crystal	case	theory	remark	segregation energy from layer 5 to the adatom position, negative if favorable [eV]	segregation energy from the fifth atomic plane to a site in the topmost plane that bears an adatom (negative means favourable) [eV]	energy change on moving the solute from the fifth atomic layer to a threefold top-layer site (negative if favourable) [eV]	ΔE_seg from the 5th to the 3rd atomic layer (negative favours segregation) [eV]
clean InN(0001)-(2×2) surface with In adatoms	neutral Si atom on In's site, 1.30 nm² cell	RPBE//r2SCAN+rVV10	r2SCAN+rVV10 missed its lab check; the polar slab has an unscreened field	2.91	0.31	0.38	-0.22